{"formula": "Au5Cu3 (110)", "sg": "P4/mmm", "case": "thickness t = 8.0 Å", "xc": "EAM (force field)", "surface energy σ [J/m²]": 1.24}